Simulation summary

Compound  System  Functional  Remark  Largest change in Ni-C bond length on adsorption [Å]  Largest change in C-C bond length on adsorption [Å]  Largest change in C-H bond length on adsorption [Å]
NiCp2 adsorbed on bare Mo(110)  adsorbed as the whole molecule, 0.89 per square nanometre  r2SCAN+rVV10  partly dissociated, with a bond stretched by over 18%; at best metastable, as a reacted form is lower in r2SCAN+rVV10  2.271  0.096  0.043